LC-ωPBE gives neutral La(Au) in BaLaAuTe3 (space group Cmcm) (36-atom simulation cell) a net spin moment of the cell of 2 μB and a largest spin moment on one atom of 0.603 μB.
r2SCAN gives the OsBiSe(100) surface (space group P2_1/c) (12.0 Å thick layer) a mean distance to the nearest neighbour of 2.512 Å, a distance between the film's outermost nuclei of 10.35 Å and a shortest distance between two atoms of 2.354 Å.
r²SCAN+D4 predicts that the ordered Cd0.2Zn0.8O(100) surface (space group I-4) (7.3 Å thick layer) has an ionization energy of 6.11 eV.
MS-PBEl gives a neutral Te-on-Se antisite in Fr3TeSe (space group P-6) (30-atom cell) a computed widest gap near the Fermi level of 1.194 eV and a computed gap between filled and empty levels of 1.194 eV.
r2SCAN gives the Ni2AuIn2(100) surface (space group P4/mbm) (3.4 Å thick layer) a work function of 4.19 eV.
r2SCAN predicts that Fe(Co) (site 4 of 8) in Rh5Co8Ni3 (space group P3m1) (x_Fe = 4.17%) has a lattice constant a of 2.585 Å, a lattice constant c of 32.86 Å, a mean distance from the doped site to its 12 nearest neighbours of 2.560 Å and a change in volume per atom of 0.245 %.
PET-OMAD-S (machine-learned potential) predicts that the NbCu2(101) surface (space group I4/mmm) (10.5 Å thick layer) has a surface energy of 2.17 J/m2.
mBEEF predicts that the Ga3AlBAs5(010) surface (space group Cm) (5.8 Å thick layer) has a computed smallest direct gap of 0.709 eV.
PET-MAD-S 1.6 (machine-learned potential) gives Pt(Cu) (site 2 of 2) in Cu2ZnGeTe4 (space group I-4) (1 in every 8 substituted) a substitution energy of 0.57 eV.
HSE06 predicts that the Sr2NiO3Cl(100) surface (space group P4/nmm) (9.5 Å thick layer) has a net magnetic moment of 0.14 μB/atom.
r2SCAN predicts that a sheet of Ta2BSe2 (space group R-3m) (1 ML) (remark: doubtful) has a work function of 5.29 eV.
PBEsol predicts that neutral H(i) in WMo2AlN4 (space group P3m1) (32-atom supercell, elemental reference states) has a formation energy of -0.54 eV.
HSE06 predicts that the MgSc2Fe(110) surface (space group P4/mmm) (8.8 Å thick layer) has a work function of 3.46 eV.
r2SCAN predicts that the Rb2KTcO4(100) surface (space group I-4) (6.3 Å thick layer) has a mean distance to the nearest neighbour of 2.149 Å, a distance between the film's outermost nuclei of 4.767 Å and a shortest distance between two atoms of 1.777 Å.
SevenNet-0 (machine-learned potential) predicts that the (111) surface of La2NiGa6 (space group Fm-3m) (20.4 Å film) has a surface energy of 0.85 J/m2.
BEEF-vdW gives neutral Va(Al) in Sc2Cu3Al (space group P6_3/mmc) (36-atom simulation cell) (remark: doubtful: the average over energy may be far from the value at the Fermi level itself, and can even change the other way) a density of states within about 0.4 eV of the Fermi level of 0.843 states/eV per atom.